crystal, symmetry, system, method, result
Sc₅Co₄Sb, "P4/mmm, tetragonal", FM state, DFT-r2SCAN, magnetic moment per atom 0.15 μ_B/atom
PbBeSTe, R3m, at 0.5 GPa, optPBE-vdW, "near-Fermi-level density of states (DOS, window half-width ≈ 0.2 eV) 0.276 states/eV per atom"